Calculated properties

crystal; system; theory; remark; transition-state destabilization relative to the clean surface, both energies referenced to the gas (positive = less stable) [eV]
the reaction Ru(Me-amd)2(CO)2* → Ru(Me-amd)(CO)2* + Me-amd* on Ru(10-15) precovered with 11.8 H per nm²; 1.69 nm² cell, Me-amd: N,N'-dimethylacetamidinate; RPBE//rev-vdW-DF2; "the barrier may be far too high, as the path may not begin at the reactant's lowest pose; the saddle has no imaginary mode on a rigid slab; it binds differently on the clean surface"; 2.30
reaction Rh(cod)(Cp)* → Rh(Cp)* + cod* on Rh(111) precovered with 7.6 CO per nm²; 1.57 nm² cell, cod: 1,5-cyclooctadiene; rev-vdW-DF2; "this method missed its lab check on clean surfaces' barriers; the barrier may be too high, as the path starts above the reactants' lowest state; DFT didn't follow the whole path; the clean surface's value is doubtful"; -0.37
elementary step H2O2* → OOH* + H* on Ir(111) precovered with 1.9 cyclopentadienyl groups per nm²; A = 1.61 nm²; RPBE//rev-vdW-DF2; "the layer has a lower arrangement that the search missed; the clean surface's cell may differ in width"; -0.08
the reaction SiH(CH3)3* → Si(CH3)3* + H* on Mo(110) precovered with 5.3 I per nm²; 1.12 nm² cell; rev-vdW-DF2; "this method missed its lab check on clean surfaces' barriers; the clean surface's value is doubtful; it binds differently on the clean surface"; 0.51